Calculated properties

A film, in (001) orientation, of NbGe (≈10 Å thick, Nb → Ti substitution at the outermost Nb sites) was studied in HSE06, where its calculated band gap equals 0.00 eV.